Calculated properties

* ordered Sn0.5Ge0.5O2 in C2/m, (001)-oriented surface, 7.4 Å film: r2SCAN+D3(BJ) ionisation energy 8.6 eV